Simulation summary

hexagonal Hf4CdC2As (P-6m2); SCAN; density of states within about 0.2 eV of the Fermi level 0.462 states/eV per atom
monoclinic PdNiCu3 (C2/c), constrained to the PdAuCu3 lattice; r2SCAN; density of states within about 0.2 eV of the Fermi level 0.697 states/eV per atom
tetragonal Co2ZrSi2 (I4/mmm), -1.5% biaxial strain parallel to (100); PBEsol; density of states within about 0.2 eV of the Fermi level 0.530 states/eV per atom; energy relative to the unstrained cell 7.153 meV/atom; mean in-plane stress, positive in tension -5.797 GPa
tetragonal CoNi (P4/nmm); LDA; density of states within about 0.2 eV of the Fermi level 1.109 states/eV per atom; mean Fermi velocity 2.946 10⁵ m/s; spin polarisation near the Fermi level -67.99 %; largest spin moment on one atom 1.601 μB; magnetocrystalline anisotropy (positive for an easy axis) -0.009 meV/atom; magnetocrystalline anisotropy per volume (positive for an easy axis) -0.140 MJ/m³ [experiment: Co0.5Ni0.5 (alloy, Fm-3m): magnetic anisotropy constant = -0.0108 MJ/m³ (293 K, K1; composition in %); CoNi (Fm-3m): ordered moment = 1.8 μB (for Co, neutron diffraction)]
monoclinic Sr2Au6Sn (C2/m); SOGGA11 (remark: doubtful: it relaxed to a cell whose proportions differ from the given one's by over 8%); density of states within about 0.2 eV of the Fermi level 0.361 states/eV per atom
tetragonal ZnZr4In5 (P4/mmm); OFR2; density of states within about 0.2 eV of the Fermi level 0.587 states/eV per atom
tetragonal Nb7Mo (P4/mmm); LDA (VWN); density of states within about 0.2 eV of the Fermi level 1.298 states/eV per atom
NbCo2Sb (Fm-3m); r2SCAN; density of states within about 0.2 eV of the Fermi level 0.603 states/eV per atom; mean Fermi velocity 2.320 10⁵ m/s; spin polarisation near the Fermi level 31.97 %; largest spin moment on one atom 1.522 μB